| Formula | Space group | Case | Functional | Remark | Surface energy [J/m²] | measured |
|---|---|---|---|---|---|---|
| A-type Sc2O3(11-20) surface | - | t_film = 10.1 Å | PBE | doubtful: it includes the strain energy of another functional's geometry | 1.50 | - |
| Ti2SiGe3(100) surface | C2 | t_film = 4.3 Å | PBE | - | 1.18 | - |
| vanadium niobium selenide (VNbSe4) | Cmmm | (100) surface, t_film = 8.7 Å | MACE-MPA-0 (machine-learned potential) | - | 0.18 | - |
| Sr-La-Bi compound SrLaBi | I4/mmm | (100) surface, t_film = 7.3 Å | PET-MAD-S 1.6 (machine-learned potential) | - | 0.70 | - |
| Ga3AlP3As | R3m | (11-20) surface, 5.8 Å film | PBEsol | - | 0.89 | - |
| W4GaS8 | F-43m | (001) surface, 14.7 Å film | PBE | - | 0.39 | - |
| Pt-Cu compound PtCu2 | I4/mmm | (100) surface, t_film = 6.9 Å | rev-vdW-DF2 | doubtful: it includes the strain energy of another functional's geometry | 2.08 | - |
| ZrSiSe(100) surface | P4/nmm | t_film = 5.4 Å | PBEsol | - | 1.83 | - |
| Ge2N2O(010) surface | Cmc2_1 | t_film = 5.8 Å | SevenNet-0 (machine-learned potential) | - | 1.47 | - |
| calcium zinc arsenide (CaZn2As2) | P-3m1 | (11-20) surface, t_film = 4.2 Å | PBE | - | 0.55 | - |
| beta-SnF2 | P212121 | (001) surface, 16.5 Å film | PBE | doubtful: it includes the strain energy of another functional's geometry | 0.32 | - |
| Cd-In compound CdIn | P4/nmm | (110) surface, t_film = 4.5 Å | LDA (VWN) | doubtful: it includes the strain energy of another functional's geometry | 0.71 | - |
| magnesium tin oxide (Mg2SnO4) | Pbam | (010) surface, t_film = 9.8 Å | PBEsol | - | 1.07 | - |
| zirconium phosphide (ZrP2) | Pnma | (010) surface, t_film = 5.3 Å | r2SCAN+rVV10 | doubtful: it includes the strain energy of another functional's geometry | 1.45 | - |
| Ba-Cu compound BaCu | P6_3/mmc | (10-10) surface, t_film = 7.8 Å | PBE | - | 0.57 | - |
| Sr2ZrSnO6 | P4/mbm | (100) surface, 11.6 Å film | rev-vdW-DF2 | doubtful: it includes the strain energy of another functional's geometry | 1.29 | - |
| Al2CS | R3m | (11-20) surface, 3.5 Å film | SevenNet-0 (machine-learned potential) | - | 0.57 | - |
| Al5P2As3(11-20) surface | R3m | t_film = 4.0 Å | PBE | - | 0.61 | - |
| Al(001) surface | Fm-3m | t_film = 10.1 Å | EAM (force field) | - | 0.94 | Al (fcc, Fm-3m): mean surface energy = 1.14 J/m² |
| Th-Al compound Th2Al | I4/mcm | (101) surface, t_film = 9.0 Å | r2SCAN+SOC | doubtful: it includes the strain energy of another functional's geometry | 1.31 | - |
| MgCdZnTe3 | P63mc | (10-10) surface, 3.9 Å film | PET-OMAD-S (machine-learned potential) | - | 0.25 | - |
| epsilon-Au3In(100) surface | - | t_film = 4.7 Å | SevenNet-0 (machine-learned potential) | - | 0.33 | - |
| molybdenum germanide (MoGe2) | Pnma | (001) surface, t_film = 17.1 Å | LDA | doubtful: it includes the strain energy of another functional's geometry | 2.53 | - |
| sinoite (Si2N2O) | - | (010) surface, t_film = 11.1 Å | PET-OMat-S+D3(BJ) (machine-learned potential) | - | 2.32 | - |
| Si2CGe(11-20) surface | R3m | t_film = 3.4 Å | PBEsol | - | 0.53 | - |
| In | I4/mmm | (101) surface, 16.2 Å film | PBEsol | - | 0.41 | In (I4/mmm): mean surface energy = 0.63 J/m² (generally measured just below the melting point) |
| YScAlN3 | P3m1 | (11-20) surface, 7.9 Å film | LDA | - | 2.46 | - |
| GaAl4As5 | R3m | (11-20) surface, 4.1 Å film | PBE | - | 0.54 | - |
| K-Hg compound KHg2 | Imma | (100) surface, t_film = 10.2 Å | PBEsol | - | 0.32 | - |
| hafnium titanium oxide (HfTiO4) | P2_12_12 | (010) surface, t_film = 5.1 Å | rVV10 | doubtful: it includes the strain energy of another functional's geometry | 1.41 | - |
| Au-Cu compound Au2Cu3 | C2/m | (001) surface, t_film = 5.6 Å | EAM (force field) | - | 1.49 | Cu0.6Au0.4 (alloy): mean surface energy = 0.93 J/m² (1123 K) |
| Ti-Cu-Al compound Ti3Cu2Al | Pmmn | (010) surface, t_film = 8.3 Å | LDA | - | 2.25 | - |